A neutral Pb vacancy (V_{Pb}) (site 1 of 2) in platinum nickel lead oxide (PtNiPb2O6) in R3 (40-atom cell, from the pure elements) was studied in r2SCAN-L (remark: not the ground state; doubtful: it includes the strain energy of another functional's geometry), where its energy of formation equals 3.14 eV. Neutral interstitial Al (Al_{i}) in intermetallic BaZnAl3 in I4mm (45-atom cell, from the pure elements) was studied in r2SCAN+SOC, where its energy of formation equals 1.43 eV.